Calculated properties

formula & case & method & remark & surface stress along the 6.73 Å cell edge (tensile positive) [N/m] & surface stress ⊥ 6.73 Å cell edge (+ tensile, − compressive) [N/m] & shear surface stress along the 6.73 Å cell edge (absolute value) [N/m] \\
\hline
a free-standing (-111) film of 5 cation layers cut from monoclinic (P21/c) Hf0.5Zr0.5O2 & Hf and Zr in alternate planes, with 4 × (O replaced by NH) on each face per 44 Å² cell & r²SCAN+rVV10 & not checked against measurements & 1.79 & 2.09 & 0.40 \\